First-principles data

Cu2CdSiSe2Te2 [C2], -2% uniaxial strain along [001] by DFT (r2SCAN) => theoretical energy gap 0.7 eV
Nb4MoSi3 [I4/mcm] by DFT (PBEsol) => density of states N(E) averaged over approximately EF ± 0.4 eV 0.589 states/eV per atom
Sc2Ru3Co [R-3m] by PET-OMat-S (machine-learned potential) => cell volume per atom 16 Å³ per atom
Co2PtFe8 [C2/m] by MACE-MPA-0 (machine-learned potential) => bulk modulus K 207 GPa
ZnHgSSe [P3m1], (10-10) biaxial strain, ε = -4.5% by DFT (r2SCAN) => minimum optical phonon frequency ω_min at the Γ point (imaginary modes negative) 26.28 1/cm
Y4Sb3Bi [Cmmm] by hybrid DFT (HSE06) (remark: doubtful: it includes the strain energy of another functional's geometry) => energy relative to the ordered I4/mmm structure -0.828 meV atom⁻¹
Ir2Co5 [R-3m] by DFT (r2SCAN) => magnetic moment 1.5 Bohr magnetons per atom
spinel Ge2SiN4, under biaxial strain of -2.25% in the (001) plane, other dimensions fixed by PET-OMat-S (machine-learned potential) => strain energy 18.82 meV atom⁻¹, mean in-plane stress (negative in compression) -14.81 GPa
Cd4SeSPo2 [Aem2] by DFT (r2SCAN) => cell volume per atom 32 Å³ per atom
Ba4Zn6TlCdSn8 [I-42m] by DFT (r2SCAN) => heat of formation -0.4 eV per atom
NbNiPt [Pma2] by SOGGA => density of states N(E) averaged over approximately EF ± 0.4 eV 1.197 states/eV per atom, spin polarization around the Fermi energy -0.18 %, maximum local spin moment 0.090 Bohr magnetons
KFeSe2 [C2/c] by hybrid DFT (HSE06) => magnetic moment 0.0 Bohr magnetons per atom